Simulation summary

* NbSeTe (space group P3m1): PBE+D3(BJ) (remark: doubtful) density of states within about 0.4 eV of the Fermi level 0.751 states/eV per atom
* LiOH, neutral vacant H site (VH) in a sheet, 24 atoms per supercell: PBE+D3(BJ) (remark: doubtful) electron affinity 4.3 eV